DFT results

Calculations on an O atom (bonded to 2 Ga and 1 Zn; 2.18 Å from the defect) at interstitial H (charge +1; as a hydroxyl; nearest metals Zn at 2.4 Å, In at 2.7 Å, Zn at 2.9 Å, Ga at 3.0 Å and Zn at 3.0 Å) in amorphous InGaZnO4 generated with a cooling rate of 3 K/ps with r²SCAN (remark: such values missed their lab check; a learned potential made the glass; includes a lasting rearrangement of the glass) yield a C_Q(¹⁷O) of -4.62 MHz and an electric field gradient asymmetry parameter of 0.86.